Calculated properties

According to DFT-r2SCAN, BBi3Ti5 (space group P63/mcm, #193) has a ⟨V_Bader⟩(Ti) of 12.0 Å^3, a ⟨V_Bader⟩(B) of 14.7 Å^3 and a ⟨V_Bader⟩(Bi) of 29.6 Å^3.

According to DFT-r2SCAN, H4MgNiYb (space group P213, #198) has a ⟨V_Bader⟩(Yb) of 16.8 Å^3, a ⟨V_Bader⟩(Mg) of 5.7 Å^3, a ⟨V_Bader⟩(Ni) of 17.0 Å^3 and a ⟨V_Bader⟩(H) of 8.2 Å^3.

According to r²SCAN+rVV10, Br6Fr2RbSc (space group Fm-3m, #225) has a ⟨V_Bader⟩(Fr) of 48.5 Å^3, a ⟨V_Bader⟩(Rb) of 25.5 Å^3, a ⟨V_Bader⟩(Sc) of 10.2 Å^3 and a ⟨V_Bader⟩(Br) of 42.7 Å^3.

According to r²SCAN+rVV10, C10H9AgF3N3O3S (space group P-1, #2) has a ⟨V_Bader⟩(Ag) of 21.4 Å^3, a ⟨V_Bader⟩(C) of 9.3 Å^3, a ⟨V_Bader⟩(O) of 17.5 Å^3, a ⟨V_Bader⟩(N) of 17.7 Å^3, a ⟨V_Bader⟩(H) of 6.0 Å^3 and a ⟨V_Bader⟩(S) of 4.7 Å^3.

According to DFT-r2SCAN, Sc2PtSn (space group P4/mmm) has a ⟨V_Bader⟩(Sc) of 11.5 Å^3, a ⟨V_Bader⟩(Pt) of 27.0 Å^3 and a ⟨V_Bader⟩(Sn) of 31.1 Å^3.

According to DFT-r2SCAN, double perovskite Ba2IrLaO6 (space group R-3, #148) has a ⟨V_Bader⟩(Ba) of 23.6 Å^3, a ⟨V_Bader⟩(La) of 17.3 Å^3, a ⟨V_Bader⟩(Ir) of 11.1 Å^3 and a ⟨V_Bader⟩(O) of 13.6 Å^3.

According to DFT-r2SCAN, Ti2WZn (space group Fm-3m, #225) has a ⟨V_Bader⟩(Ti) of 10.6 Å^3, a ⟨V_Bader⟩(W) of 24.8 Å^3 and a ⟨V_Bader⟩(Zn) of 16.3 Å^3.

According to DFT-r2SCAN, Rh2IrAl8 (space group Cm) has a ⟨V_Bader⟩(Rh) of 33.0 Å^3, a ⟨V_Bader⟩(Ir) of 36.1 Å^3 and a ⟨V_Bader⟩(Al) of 8.5 Å^3.

At the r²SCAN+rVV10 level, Cs3Ba2NpS6 (space group C2/m) shows a ⟨V_Bader⟩(Cs) of 39.0 Å^3, a ⟨V_Bader⟩(Ba) of 27.9 Å^3, a ⟨V_Bader⟩(Np) of 18.5 Å^3 and a ⟨V_Bader⟩(S) of 35.0 Å^3.

According to DFT-r2SCAN, CoIIn2O8 (space group Cmmm, #65) has a ⟨V_Bader⟩(Co) of 8.8 Å^3, a ⟨V_Bader⟩(In) of 11.4 Å^3, a ⟨V_Bader⟩(I) of 8.5 Å^3 and a ⟨V_Bader⟩(O) of 12.9 Å^3.

At the DFT-r2SCAN level, S4Y2Yb (space group I-42d, #122) shows a ⟨V_Bader⟩(Yb) of 15.1 Å^3, a ⟨V_Bader⟩(Y) of 14.3 Å^3 and a ⟨V_Bader⟩(S) of 25.4 Å^3.

At the DFT-r2SCAN level, Gd3Ru4Si12 (space group Cmce, #64) shows a ⟨V_Bader⟩(Gd) of 16.1 Å^3, a ⟨V_Bader⟩(Ru) of 18.8 Å^3 and a ⟨V_Bader⟩(Si) of 15.2 Å^3.